When GePd$_{3}$Si$_{2}$Ti$_{3}$ (P$\bar{6}$2m, #189) ((0001)-plane biaxial strain: -3.6%) is calculated with PBE, the DOS within ~0.2 eV of E$_{F}$ is 0.634 states/eV per atom, the strain-induced change in total energy is 31.91 meV atom⁻¹ and the average in-plane stress (tensile positive) is -9.796 GPa.

When FNbP (P$\bar{6}$m2, #187) is calculated with PET-MAD-S 1.6 (machine-learned potential) (remark: doubtful: it includes the strain energy of another functional's geometry), the formation energy is -1.16 eV/atom.

When rock-salt CsCl (Fm-3m) (+1% uniaxial strain along [111]) is calculated with PBE, the total (electronic + ionic) dielectric constant is 6.5. In the lab, unstrained CsCl (phase not stated) shows a static permittivity of 7.2 (single crystal, low frequency).

When Ge$_{2}$Si$_{2}$Sn (R3m, #160) is calculated with PET-OMat-S (machine-learned potential), the lowest ω$_{opt}$(Γ) (< 0 if imaginary) is 43.43 cm-1.

When CuInSSe (Cc, #9) is calculated with PBE+U, the V/N is 23.7 Å³ per atom.

When CoGePd (P4/nmm, #129) is calculated with SevenNet-0 (machine-learned potential), the lowest ω$_{opt}$(Γ) (< 0 if imaginary) is 70.93 cm-1.

When GeSnTe$_{2}$ (Cm, #8) is calculated with PBEsol, the formation energy is -0.19 eV/atom.

We ran PBE on BiLiO$_{6}$Ti$_{2}$ (P4/mmm, #123) and found that its G$_{Hill}$ is 74.32 GPa, its Young's modulus (Voigt–Reuss–Hill average) is 195.7 GPa, its elastic stiffness coefficient c$_{11}$ is 294.4 GPa, its elastic stiffness coefficient c$_{12}$ is 99.57 GPa and its elastic stiffness coefficient c$_{13}$ is 131.1 GPa.

We ran PBEsol on Co$_{2}$Sb$_{2}$TiZr (P$\bar{4}$m2, #115) and found that its lowest ω$_{opt}$(Γ) (< 0 if imaginary) is 107.8 cm-1.

We ran rigid-ion Morse (force field) on Al$_{2}$BaO$_{6}$Sn (R32, #155) and found that its V/N is 11.1 Å³ per atom.

We ran PBEsol on CdNi2O4 (I41/amd) and found that its crystallographic density D$_{x}$ is 6.470 g/cm^3, its mean nearest-neighbour distance is 1.966 Å, its lattice parameter a is 5.910 Å, its c lattice constant is 8.635 Å and its shortest Ni–X distance (X any atom) is 1.937 Å.

We ran MS2 on N$_{3}$TiVZr (P3m1, #156) (+1.6% uniaxial strain parallel to [1$\bar{1}$00]) and found that its DOS within ~0.2 eV of E$_{F}$ is 0.508 states/eV per atom.